Calculated properties

## CoMn2Ni8Pt in P2/m, no. 10, neutral vacant Ni site (Va_Ni) (site 4 of 5), 24-atom supercell
HSE06 results
density of states within about 0.4 eV of the Fermi level: 0.289 states/eV per atom
spin polarisation near the Fermi level: -25.73 %
net spin moment of the cell: 33.13 μB
largest spin moment on one atom: 3.893 μB

## Pt3Al in I4/mcm, Ta substituting for Pt (site 1 of 2), 1 in 24
r2SCAN+SOC results
substitution energy: -0.65 eV

## LaRhSb2 in P4/nmm
LDA results
density of states within about 0.2 eV of the Fermi level: 0.781 states/eV per atom

## gamma'-MoC in P63/mmc, Ti substituting for Mo (site 1 of 2), 1 in 16
PBEsol results
density of states within about 0.4 eV of the Fermi level: 0.495 states/eV per atom

## (11-20)-oriented C4Mo2SiZr surface in P3m1, no. 156, 8.5 Å thick film
HSE06 results
calculated band gap: 0.00 eV

## PtGaSi in P4/nmm, (101) surface, 10.1 Å film
MACE-MPA-0 (machine-learned potential) results
surface energy: 0.83 J/m2

## BiCd2O6Y in R3, no. 146
DD-r2SCANH results
remark: doubtful
calculated widest gap near the Fermi level: 3.300 eV

## (010)-oriented Co3Cu3Ta2 surface in Cm, no. 8, 7.2 Å thick film
r2SCAN results
remark: doubtful: it includes the strain energy of another functional's geometry
surface energy: 2.50 J/m2

## (100)-oriented Ag2AlBO4 surface in I-4, no. 82, 9.6 Å thick film
optPBE-vdW results
ionization energy: 5.61 eV

## Zr5Ge3O in P-31m, Hf substituting for Zr (8-fold site), 1 in 30
HSE06 results
density of states within about 0.4 eV of the Fermi level: 0.337 states/eV per atom

## (110)-oriented S2Sn surface in I-42d, no. 122, 8.1 Å thick film
sX-LDA results
calculated smallest direct gap: 2.299 eV
lab value: bulk S2Sn (CdI2 type (C6), P-3m1): smallest direct gap 2.88 eV (direct transition, optical absorption)

## (001)-oriented Al6CoGa2 surface in Immm, no. 71, 6.2 Å thick film
HSE06 results
remark: doubtful: it includes the strain energy of another functional's geometry
surface energy: 0.96 J/m2

## EuCl2 in Pnma, neutral Cl interstitial, 24-atom cell, Eu-rich
HSE06 results
remark: doubtful: it includes the strain energy of another functional's geometry
defect formation energy: 5.19 eV

## (001)-oriented GeLaPt2 surface in Pnma, no. 62, 8.8 Å thick film
HSE06 results
remark: doubtful: it includes the strain energy of another functional's geometry
surface energy: 1.24 J/m2

## AsB3PSb in Cm, no. 8, neutral P antisite on the As site (P_As), 36-atom supercell
r2SCAN results
mean outward shift of the defect site's first shell of neighbours: -0.078 Å
largest shift of a host atom: 0.082 Å

## CrMoNbTa in F-43m, no. 216
r2SCAN results
density of states within about 0.4 eV of the Fermi level: 0.933 states/eV per atom